Simulation summary

In5PSb4 in R3m, -1.5% biaxial strain in the (0001) plane by r2SCAN (remark: without LO-TO splitting) → top optical phonon 300 cm-1
In5P2AsSb2 in R3m by PBEsol (remark: without LO-TO splitting) → top optical phonon 306 cm-1
TaHfAsP in P-6m2 by MACE-MPA-0 (machine-learned potential) (remark: without LO-TO splitting) → top optical phonon 340 cm-1
Cd2GeTe4 in I-4 by HSE06 (remark: without LO-TO splitting) → top optical phonon 240 cm-1
TiCa2O4 in Pbam by PBEsol (remark: without LO-TO splitting) → top optical phonon 666 cm-1
PbYAgS2Se in Cmcm by r2SCAN (remark: without LO-TO splitting) → top optical phonon 271 cm-1
GaAl2N3 in P63mc by PBEsol (remark: without LO-TO splitting) → top optical phonon 837 cm-1
CsIrTe2 in R-3m, +2.25% uniaxial strain along [0001] by PBEsol (remark: without LO-TO splitting) → top optical phonon 177 cm-1
LaFClI in R3m, +1.5% biaxial strain in the (0001) plane, other dimensions held by r²SCAN+D3(BJ) (remark: without LO-TO splitting) → top optical phonon 279 cm-1
L12 Pt3Co, -1.5% biaxial strain in the (001) plane by r2SCAN (remark: without LO-TO splitting) → top optical phonon 208 cm-1
AgKCsSb in P2_1/m, -3.6% biaxial strain in the (001) plane, other dimensions held by HSE06 (remark: without LO-TO splitting) → top optical phonon 198 cm-1
MoTa8W3 in Immm, at 8 GPa by PET-OMAD-S (machine-learned potential) (remark: without LO-TO splitting) → top optical phonon 228 cm-1